Computed values

crystal  case  theory  remark  result
bilayer of GaSe-type In2SSe (S-In-In-Se from the bottom) on InSe sliding from AbbA BccB to AbbA CaaC stacking  bottom-up stacking notation, uppercase anions, strained into a commensurate 1×1 cell  HSE06-D3(BJ) on r2SCAN+rVV10 geometries  not checked against measurements  Δ(V_vac,top − V_vac,bottom) -39.6 mV; out-of-plane 2D switchable polarisation (magnitude of ΔPz/2) 0.175 pC/m
β-phase Si3N4 (0001) facet with areal densities [Cl] = 6.0 nm⁻² and [NH] = 6.0 nm⁻²  reaction Cl* + SiMe3(NMe2) → NMe2* + SiMe3Cl (SiMe3(NMe2) = (dimethylamino)trimethylsilane), 1.50 nm² slab cell, gas phase at 10 Pa  transition-state theory on HSE06-D3(BJ)//r2SCAN+rVV10  r2SCAN+rVV10 missed its lab check on sticking probabilities; the saddle covers only part of the step  log10 of the site-normalized net reaction rate in s⁻¹ at 150 °C, with competing channels neglected -45.6; log10 of the site-normalized net reaction rate in s⁻¹ at 250 °C, with competing channels neglected -37.7; log10 of the site-normalized net reaction rate in s⁻¹ at 350 °C, with competing channels neglected -32.4; log10 of the site-normalized net reaction rate in s⁻¹ at 450 °C, with competing channels neglected -28.5
Cl-covered Pd(110) at a coverage of 9.3 Cl atoms/nm², starting from the clean surface  reaction 1/2 Cl2(g) → Cl(surface), 0.86 nm² slab cell  RPBE//r2SCAN+rVV10  r2SCAN+rVV10 missed its lab check; a rebuilt layer, which a real surface needn't reach; its electronic state is in doubt; r2SCAN+rVV10's magnetism here may be an artefact  coverage-averaged reaction energy, 0 → this coverage -1.01 eV; mean energy of reaction for raising the coverage from 7.0 per nm² to this value -0.38 eV
Σ3 (112)[1-10] symmetric tilt CSL boundary in CsCl-type NiAl with Ni substituted by S  replacing the least crowded nickel atom, one solute atom for every 0.80 nm²  r2SCAN  not checked against measurements  segregation energy relative to a substitutional site in bulk NiAl (negative = favorable segregation) -0.35 eV